crystal; symmetry; system; theory; remark; result
single Ta-for-Co substitution 0.1 Å under the mixed Co–Si termination of CoSi(100); -; -; BEEF-vdW on rescaled rev-vdW-DF2 geometries; the same calculation in rev-vdW-DF2 missed its lab check on pure metals; seg. energy (ref. like site at depth 4.3 Å, negative favors this site) -0.99 eV
hexagonal SiC; P6_3mc; interstitial Na at the (3,1) single Shockley stacking fault on the (0001) plane, polytype 4H, Zhdanov numbers along the outward normal of the Si face, net charge +1; HSE06 on r2SCAN geometries (VASP); "not checked against measurements; uncertain by about 0.005 eV from the potential step across the fault"; ΔE_seg (most stable site in or adjacent to the polar fault vs. the side where the guest is lower in energy, < 0 if bound) 0.007 eV
cubic RuAl; Pm-3m; vanadium replacing aluminum at the fault corresponding to the peak of the [001](110) GSFE curve; r2SCAN; "not checked against measurements; the reference site may not be converged; this method probably overstates the magnetism; the straight path's top, though a path that relaxes sideways is lower"; "ΔE_seg (site adjacent to the fault plane, nearest position, negative = segregation favored) 0.622 eV; segregation energy at the lowest-energy site near the fault (negative = bound) 0.001 eV"
cubic InP; F-43m; arsenic replacing indium at the intrinsic stacking fault on the (111) plane, charge state 0; HSE06 on r2SCAN geometries (VASP); not checked against measurements; ΔE_seg (site adjacent to the fault plane, nearest position, negative = segregation favored) -0.066 eV
Ru; P63/mmc; Pd on Ru's site at the I2 stacking fault on (0001); r2SCAN; "not checked against measurements; the reference site may not be converged"; ΔE_seg (site adjacent to the fault plane, nearest position, negative = segregation favored) -0.405 eV
cubic GaAs; F-43m; bismuth at a substitutional arsenic site at the extrinsic stacking fault on the (111) plane, charge state 0; PBEsol on rescaled r2SCAN geometries (VASP); not checked against measurements; "ΔE_seg (site adjacent to the fault plane, nearest position, negative = segregation favored) -0.005 eV; segregation energy at the lowest-energy site near the fault (negative = bound) -0.025 eV"
cubic Al3Sc; Pm-3m; chromium on the scandium sublattice at an SISF on (111), one half-crystal displaced by 1/3[-1-12] relative to the other; PBEsol on r2SCAN geometries; "not checked against measurements; the reference site may not be converged"; ΔE_seg (site adjacent to the fault plane, nearest position, negative = segregation favored) -0.173 eV
cubic Ir; Fm-3m; niobium replacing iridium at the intrinsic stacking fault on the (111) plane; PBEsol on r2SCAN geometries; not checked against measurements; ΔE_seg (site adjacent to the fault plane, nearest position, negative = segregation favored) -0.326 eV
one Cu atom filling a monovacancy 2.5 Å beneath the Mo(111) surface; -; -; BEEF-vdW on rescaled rev-vdW-DF2 geometries; "the same calculation in rev-vdW-DF2 missed its lab check on pure metals; reference state: run without spin, though it may be magnetic"; seg. energy (ref. like site at depth 5.2 Å, negative favors this site) 0.00 eV
cubic Cu; Fm-3m; Mn_Cu at the unstable stacking fault along the 1/2[1-10] slip path on (110); RPBE on r2SCAN geometries; not checked against measurements; "ΔE_seg (site adjacent to the fault plane, nearest position, negative = segregation favored) 0.052 eV; segregation energy at the lowest-energy site near the fault (negative = bound) -0.042 eV"
cubic Al; Fm-3m; Ru_Al at the unstable stacking fault along the 1/6[11-2] slip path on (111); r2SCAN; not checked against measurements; "ΔE_seg (site adjacent to the fault plane, nearest position, negative = segregation favored) 0.117 eV; segregation energy at the lowest-energy site near the fault (negative = bound) -0.058 eV; change in fault energy per 1% of sites, estimated for a dilute random solid solution 6.7 mJ/m²"
cubic GaSb; F-43m; silicon replacing gallium at the intrinsic stacking fault on the (111) plane, charge state +1; HSE06 on r2SCAN geometries; not checked against measurements; dopant segregation energy at the site closest to the fault plane, taken from the side of the polar fault with the lower dopant energy, negative values meaning segregation is favored -0.002 eV
Si; Fd-3m; interstitial Na at the coherent twin boundary on (111), charge +1; HSE06 on r2SCAN geometries (VASP); not checked against measurements; segregation energy for the most stable site in the planar fault, with negative values meaning binding -0.702 eV
cubic Ta; Im-3m; V substituting for Ta at the (112) coherent twin boundary, translated along the interface relative to the ideal geometry; PBEsol on r2SCAN geometries; "not checked against measurements; this method finds another magnetic state"; "ΔE_seg (site adjacent to the fault plane, nearest position, negative = segregation favored) -0.003 eV; segregation energy at the lowest-energy site near the fault (negative = bound) -0.066 eV"
hexagonal AlN; P6_3mc; Al-site Tl at the (11-20) prism-plane stacking fault, displacement vector 1/2[1-101], charge state 0; PBEsol on r2SCAN geometries; not checked against measurements; ΔE_seg (site adjacent to the fault plane, nearest position, negative = segregation favored) -0.424 eV
cubic IrAl; Pm-3m; Sc_Ir at the (110) APB, R = 1/2[1-11], after in-plane sliding away from the ideal structure; RPBE on r2SCAN geometries; not checked against measurements; ΔE_seg (site adjacent to the fault plane, nearest position, negative = segregation favored) -1.041 eV
hexagonal ZnO; P6_3mc; Zn-site Co at the (11-20) prism-plane stacking fault, displacement vector 1/2[1-101], charge state 0; r2SCAN; not checked against measurements; ΔE_seg (site adjacent to the fault plane, nearest position, negative = segregation favored) -0.033 eV
cubic Pt; Fm-3m; Ti_Pt at the unstable stacking fault along the 1/6[11-2] slip path on (111); RPBE on r2SCAN geometries; "not checked against measurements; the reference site may not be converged"; "ΔE_seg (site adjacent to the fault plane, nearest position, negative = segregation favored) 0.002 eV; segregation energy at the lowest-energy site near the fault (negative = bound) -0.059 eV"
InAs; F-43m; Sn on In's site at the intrinsic stacking fault on (111), charge +1; r2SCAN (VASP); "not checked against measurements; uncertain by about 0.005 eV from the potential step across the fault"; "dopant segregation energy at the site closest to the fault plane, taken from the side of the polar fault with the lower dopant energy, negative values meaning segregation is favored 0.016 eV; dopant segregation energy at the most favorable site near the fault, taken from the side of the polar fault with the lower dopant energy, negative values meaning segregation is favored 0.002 eV"
Ge; Fd-3m; Si on Ge's site at the intrinsic stacking fault on (111), charge 0; PBEsol on rescaled r2SCAN geometries (VASP); not checked against measurements; "ΔE_seg (site adjacent to the fault plane, nearest position, negative = segregation favored) 0.001 eV; segregation energy at the lowest-energy site near the fault (negative = bound) -0.006 eV"
W; Im-3m; Cu on W's site at the top of the slip by 1/2[1-11] on (110); PBEsol on r2SCAN geometries; "not checked against measurements; the reference site may not be converged"; ΔE_seg (site adjacent to the fault plane, nearest position, negative = segregation favored) -0.827 eV
single Sb-for-Ni substitution 1.7 Å under the mixed Ni–Si termination of NiSi(111); -; b < a < c setting, Sb relaxes off-site; RPBE on rescaled rev-vdW-DF2 geometries; "the same calculation in rev-vdW-DF2 missed its lab check on pure metals; a host atom moved far off its site; metastable, as the impurity lies over 1 eV lower away from the site; reference state: metastable, as a structure with a displaced host atom lies over 1 eV lower"; seg. energy (ref. like site at depth 4.0 Å, negative favors this site) -1.31 eV
cubic CdTe; F-43m; vacancy on the Te sublattice at the (111) intrinsic SF, charge state 0; HSE06 on r2SCAN geometries; not checked against measurements; ΔE_seg (site adjacent to the fault plane, nearest position, negative = segregation favored) -0.013 eV
hexagonal GaN; P6_3mc; Sn substituting for Ga at the I1 intrinsic stacking fault on (0001), charge state +1; r2SCAN; not checked against measurements; "dopant segregation energy at the site closest to the fault plane, taken from the side of the polar fault with the lower dopant energy, negative values meaning segregation is favored 0.013 eV; dopant segregation energy at the most favorable site near the fault, taken from the side of the polar fault with the lower dopant energy, negative values meaning segregation is favored -0.001 eV"